Computed values

tetragonal germanium arsenide; r2SCAN; DOS within ~0.2 eV of EF: 0.228 states/eV per atom; mean magnitude of the group velocity on the Fermi surface: 14.45 10⁵ m/s; direction-averaged Drude plasma frequency: 7.908 eV; unscreened plasma energy in the basal plane: 9.484 eV; intraband plasma frequency ωp (E ∥ c): 2.776 eV; ⟨ρλ⟩ (orientational average): 11.89 10⁻¹⁶ Ω m²
Sr3CuAg2As3 (space group No. 155), -3% biaxial (10-10) strain at constant perpendicular cell length; r2SCAN; lowest zone-centre optic mode frequency (negative when imaginary): 70.75 cm⁻¹